Simulation summary

Nb$_3$AlC$_2$ (niobium aluminum carbide) [P6$_3$/mmc], (10$\bar{1}$0) surface plane by BEEF-vdW, on RPBE's structures => BEEF-vdW hydrogen adsorption energy E$_{ads}$ -0.51 eV, adsorption energy ΔE$_{ads}$ of OH calculated with the BEEF-vdW functional -1.18 eV, difference in adsorption energies (H minus OH) at the BEEF-vdW level 0.67 eV
MgBe2As2 [P-3m1] by r²SCAN+rVV10 => formation energy -0.4 eV atom⁻¹
Ti11Se4 [C2/m] by r²SCAN => maximum on-site magnetic moment 0.98 μB, magnetization 0.00 T, Fermi-level spin polarization magnitude 0.00 %
Hf$_5$N$_2$ (hafnium nitride) [C2/c], (1 1 2) surface plane by r²SCAN => E$_{vac}$ − E$_F$ 4.0 eV